Calculated properties

Pt3In2 [P63/mmc, no. 194], Bi-for-Pt substitution, site fraction 1/24 by r²SCAN → mean distance between the dopant and its 11 nearest neighbours 3.153 Å, change in cell volume per atom 3.623 %
Tl2TeCl2Br4 [C2/m, no. 12], Cd-for-Tl substitution, site fraction 1/8 by r²SCAN → mean distance between the dopant and its 11 nearest neighbours 3.566 Å, change in cell volume per atom 4.136 %
IrAl3 [P63/mmc, no. 194], Sb-for-Ir substitution, doped with 12.5% antimony by GGA-PBEsol → mean distance between the dopant and its 11 nearest neighbours 2.963 Å, change in cell volume per atom 4.252 %